- FrIBr (space group I4/mmm): r2SCAN formation energy -1.33 eV per atom
- monoclinic LiAs5O12 (space group No. 11): HSE06 formation energy -1.24 eV per atom
- orthorhombic PbKCl3 (space group No. 62): r2SCAN+rVV10 formation energy -1.80 eV per atom
- cubic elpasolite YNaCs2F6: r2SCAN+rVV10 formation energy -3.66 eV per atom